Computed values

a pair of identically oriented H-MoTe2 monolayers gliding over each other from AbA BcB to AbA CaC stacking (in-plane lattice strained -4% along both axes, site letters run upward, cations lowercase and anions uppercase) was studied in r2SCAN+rVV10 (remark: not checked against measurements), where its peak interlayer shear stress equals 382 MPa, its 2D elastic constant C11 of one layer equals 123.5 N/m and its 2D elastic constant C12 of one layer equals 24.7 N/m. a bilayer of α-In2Se3-type Ga2S3 (fourfold side down) sliding from AbBcA BaAcB to AbBcA CbBaC stacking (stacking order: bottom → top, anions: uppercase) was studied in r2SCAN+rVV10 (remark: not checked against measurements; the shear stress is rough), where its peak interlayer shear stress (out of AbBcA BaAcB stacking) equals 321 MPa. Within r2SCAN+rVV10, an antiparallel bilayer of HfS2 on GaS sliding from AbbA BaC to AbbA CbA stacking (stacking written from the bottom layer up, anion sites capitalized, lattice mismatch fully accommodated by strain) (remark: not checked against measurements; the shear stress is rough) is found to have a peak interlayer shear stress (out of AbbA CbA stacking) of 371 MPa. a parallel bilayer of GaS on H-MoTe2 sliding from AbA BccB to AbA CaaC stacking (sites lettered from the bottom, anions in capitals, strained to a common lattice) was studied in r2SCAN+rVV10 (remark: not checked against measurements; the shear stress is rough), where its peak interlayer shear stress (out of AbA BccB stacking) equals 384 MPa.